According to LDA, zirconium at the lanthanum position (Zr_La) in LaSe4Y3 in Pm-3m, No. 221 (on 1 of 4 sublattice sites) has a density of states within about 0.4 eV of the Fermi level of 0.520 states/eV per atom.